Computed values

DFT (PBEsol) gives Au2 In2 Sb1 (P-3m1) (under uniaxial strain of -1.5% in the [11-20] direction) (remark: doubtful: a reported test of magnetic order or of stability may not show what is said of it) a ΔE vs. the undeformed cell of -0.506 meV atom⁻¹.
GFN1-xTB (tight binding) gives Bi4 Ge1 Te7 (P-3m1) (sheared by +4.5% between the [1-100] and [0001] axes) a ΔE vs. the undeformed cell of 8.378 meV atom⁻¹ and a tangential stress of 2.155 GPa.